- Re₂N [P6₃/mmc], gap: HSE06, wavelength: 365, period: 100, width: 30, height: 250: Meep, on r²SCAN WGP transmittance at 365 nm 42 %